* HfTiGe (No. 129): LDA (VWN) DOS within ~0.4 eV of E_F 0.787 states/eV per atom
* CaCoSn (No. 129): MACE-MPA-0 (machine-learned potential) volume 22 Å3/atom
* MoNi3Pd4 (No. 115): PET-OMat-S (machine-learned potential) C44 93.61 GPa, Γ-point frequency of the computational cell's topmost phonon branch 229.0 cm^-1, polycrystalline Poisson's ratio ν (Hill average) 0.338, v_L (polycrystal) 5.122 km/s, polycrystalline transverse sound velocity 2.536 km/s, Θ_D (elastic) 354.4 K
* CdHgMg4S2Te3Se (No. 8), periodic 2/2 multilayer: DFT-PBEsol effective mass of electrons 0.10 mₑ
* FePd5 (Cmmm): DFT-r2SCAN DOS within ~0.4 eV of E_F 0.762 states/eV per atom, spin polarization around the Fermi energy -42.78 %, largest single-site spin moment (m_max) 3.542 μB
* Ti2Sn (No. 194): SevenNet-0 (machine-learned potential) enthalpy of formation -0.4 eV/atom
* Sc4Au2TlCd (No. 123), periodic 2/2 multilayer: DFT-r2SCAN crystallographic density D_x 8.847 g cm⁻³, mean distance to the closest neighbouring atom 2.963 Å, average distance from Tl to its 14 nearest neighbors 3.285 Å, average distance from Cd to its 14 nearest neighbors 3.224 Å
* VPt2Ga (No. 194): DFT-HSE06 DOS within ~0.4 eV of E_F 0.562 states/eV per atom, spin polarization around the Fermi energy 28.16 %, largest single-site spin moment (m_max) 2.221 μB